Computed values

With LDA, we obtain for a (100)-oriented ordered In0.5Ga0.5S0.5Se0.5 surface [Pmn2_1] (3.9 Å thin film) a surface energy of 0.33 J/m².
Calculations on the (110) surface of YScIn2N4 [P4mm] (11.7 Å film) with r²SCAN yield a surface energy of 0.97 J/m².
Calculations on a (11-20)-oriented SrAu2Cu surface [R-3m] (11.1 Å thin film) with PET-OMat-S (machine-learned potential) yield a surface energy of 0.74 J/m².
Calculations on a (10-10)-oriented BaY2S3 surface [P-3m1] (10.3 Å thin film) with MACE-MPA-0 (machine-learned potential) yield a surface energy of 1.06 J/m².
With BLYP, we obtain for a (0001)-oriented Sm-type lithium surface (7.4 Å thin film) (remark: doubtful: it includes the strain energy of another functional's geometry) a surface energy of 0.35 J/m².
Calculations on the (010) surface of TaNbO5 [P21/m] (3.8 Å film) with GGA-PBEsol yield a surface energy of 0.60 J/m².
Calculations on a (100)-oriented CoNi3 surface [Imm2] (4.9 Å thin film) with MEAM (force field) yield a surface energy of 1.98 J/m².
With r²SCAN, we obtain for the (010) surface of HgZn2O3 [Fdd2] (5.1 Å film) a surface energy of 0.64 J/m².
With GGA-PBEsol, we obtain for a (11-20)-oriented TaW2MoP4 surface [P-6m2] (6.5 Å thin film) a surface energy of 2.69 J/m².
Calculations on a (100)-oriented MgCu2GeSe4 surface [I-42m] (5.7 Å thin film) with BEEF-vdW (remark: doubtful: it includes the strain energy of another functional's geometry) yield a surface energy of 0.42 J/m².
With optB88-vdW, we obtain for the (110) surface of TiTaWAl [P4mm] (4.6 Å film) (remark: doubtful: it includes the strain energy of another functional's geometry) a surface energy of 2.29 J/m².
With GGA-PBEsol, we obtain for the (100) surface of Bi2Se3 [P21/m] (21.7 Å film) a surface energy of 0.14 J/m².
Calculations on the (100) surface of In2STe2 [Imm2] (4.4 Å film) with r2SCAN+D4 yield a surface energy of 0.36 J/m².
With r²SCAN, we obtain for a (11-20)-oriented RhCoNiAl3 surface [P3m1] (6.1 Å thin film) (remark: doubtful) a surface energy of 1.98 J/m².
Calculations on a (110)-oriented Ta8Cr surface [I4/mmm] (20.6 Å thin film) with vdW-DF3-opt2 (remark: doubtful: it includes the strain energy of another functional's geometry) yield a surface energy of 2.60 J/m².
Calculations on a (11-20)-oriented TaSnSe2 surface [P6_3/mmc] (6.8 Å thin film) with r²SCAN yield a surface energy of 0.81 J/m².
Calculations on the (0001) surface of Ta3C2 [R-3c] (9.9 Å film) with LDA (remark: doubtful: it includes the strain energy of another functional's geometry) yield a surface energy of 3.97 J/m².
With PET-OMAD-S (machine-learned potential), we obtain for a (100)-oriented Ta9Nb2 surface [C2/m] (7.7 Å thin film) a surface energy of 2.72 J/m².
Calculations on a (010)-oriented SrLaIr2Ge4 surface [Amm2] (4.4 Å thin film) with optB88-vdW (remark: doubtful: it includes the strain energy of another functional's geometry) yield a surface energy of 1.11 J/m².
Calculations on the (010) surface of SnPtO4 [Cmmm] (13.2 Å film) with optB88-vdW (remark: doubtful: it includes the strain energy of another functional's geometry) yield a surface energy of 1.16 J/m².
Calculations on a (010)-oriented SrSn5Te6 surface [C2/m] (13.5 Å thin film) with HISS (remark: doubtful: it includes the strain energy of another functional's geometry) yield a surface energy of 0.25 J/m².
Calculations on a (110)-oriented NbPdGa surface [I4mm] (8.2 Å thin film) with HISS (remark: doubtful: it includes the strain energy of another functional's geometry) yield a surface energy of 1.99 J/m².
With r²SCAN, we obtain for a (100)-oriented Ag2ZnIn surface [I4/mmm] (6.2 Å thin film) a surface energy of 0.86 J/m².
With HSE, we obtain for the (100) surface of SrRu2GeAs [I4mm] (4.2 Å film) (remark: doubtful: it includes the strain energy of another functional's geometry) a surface energy of 1.65 J/m².